amorphous SiO2 surface with 4.1 OH groups per nm², band of the Si-O stretch of OH bonded to Hf and Si (one mode per cell) at the reacting site after the step O-H* + O-Hf(OH)3* → (O)2Hf(OH)2* + H2O (earlier: HfCl4 binds at O-H and loses Cl as HCl, then H2O replaces the grafted group's Cl with OH, releasing HCl (three times)), simulation cell of 1.5 nm² by rev-vdW-DF2 (remark: not checked against measurements; one small patch, and a learned potential made the glass; the product may have lower forms) -> infrared intensity (per cell, field normal to the surface) 9.1 km/mol